First-principles data

gas-phase reaction of Pt(CH3)2(CO) with CH3CH2I giving the oxidative-addition product Pt(C2H5)(CH3)2I(CO)
functional: ωB97X-D3(BJ)
q_Hirshfeld(Pt) in the first reactant: 0.26 e
length of the reacting C–I bond in the second reactant: 2.13 Å
MBO of the reacting C–I bond in reactant 2: 1.03
Hirshfeld charge q(C) at the reaction centre of the second reactant: -0.08 e

gas-phase reaction of PtCl2(CO)2 with HBr giving the oxidative-addition product PtHBrCl2(CO)2
functional: ωB97X-D3(BJ)
q_Hirshfeld(Pt) in the first reactant: 0.33 e
length of the reacting Br–H bond in the second reactant: 1.42 Å
MBO of the reacting Br–H bond in reactant 2: 0.99
Hirshfeld charge on Br in the second reactant: -0.10 e